Computed values

Task: estimate the PBE result for Hf2TiTaN4 (hafnium titanium tantalum nitride) [P2/m].
Answer: ⟨dNN⟩ (Ta site, 6-fold coordination) 2.217 Å

Task: estimate the PBEsol result for GeHfO6Zn2 [R3].
Answer: formation energy from the elements -2.15 eV atom⁻¹

Task: estimate the PET-OMAD-S (machine-learned potential) result for SeTe2Zn3 [P3m1].
Answer: compression modulus 53 GPa

Q: What does MACE-MPA-0 (machine-learned potential) give for ilmenite-type manganese metastannate (+3% isotropic strain within the (0001) plane)?
A: The total energy per atom referenced to zero strain is 21.59 meV/atom and the ⟨σ∥⟩ (tension positive) is 9.073 GPa.

Task: estimate the PET-MAD-S 1.6+D3(BJ) (machine-learned potential) result for SSe3SnTi [P3m1].
Answer: formation energy from the elements -0.90 eV atom⁻¹

Q: What does LDA give for PbZnSe2 (lead zinc selenide) [P3m1] (remark: doubtful: it includes the strain energy of another functional's geometry)?
A: The formation energy from the elements is -0.41 eV atom⁻¹.

Task: estimate the PBE result for MnFe3Ge8 (manganese iron germanide) [C222] ([010] axis strained uniaxially by +2%).
Answer: net spin moment 0.36 μ_B/atom

Q: What does PBEsol give for Mo3TlTe3 [P63/m] (-0.75% uniaxial strain along [11-20])?
A: The total energy per atom referenced to zero strain is 0.208 meV/atom and the σ (uniaxial, tension positive) is -0.290 GPa.

Q: What does PET-OMat-S (machine-learned potential) give for Cd2AsCl [P3m1]?
A: The cell volume per atom is 31.2 Å³/atom.

Q: What does PET-OMat-S (machine-learned potential) give for FePt2Ni4 [R-3m] (-0.8% biaxial strain in the (0001) plane)?
A: The total energy per atom referenced to zero strain is 2.579 meV/atom and the ⟨σ∥⟩ (tension positive) is -4.186 GPa.

Q: What does r2SCAN give for MoTiNiAl6 [P2] (at 7.5 GPa)?
A: The density of electronic states g(E) within roughly 0.2 eV on either side of the Fermi level is 0.479 states/eV per atom.

Task: estimate the PBEsol result for ZrTi3O8 [P2] (-1.6% uniaxial strain along [001]).
Answer: cell volume per atom 10.6 Å³/atom

Task: estimate the PBE result for WPt intermetallic [P4/mmm].
Answer: density of electronic states g(E) within roughly 0.2 eV on either side of the Fermi level 0.794 states/eV per atom and average vF 4.406 10⁵ m/s

Task: estimate the PBEsol result for Sn2ZrTiO6 [I4mm] (remark: doubtful).
Answer: electron effective mass m* 0.32 m_e

Task: estimate the PBE result for CsCl-type RuSi [Pm-3m].
Answer: cell volume per atom 12.7 Å³/atom

Q: What does PBEsol give for Pd3Ni3GeSi2 [P-6] (+2.4% biaxial strain in the (0001) plane)?
A: The cell volume per atom is 12.7 Å³/atom.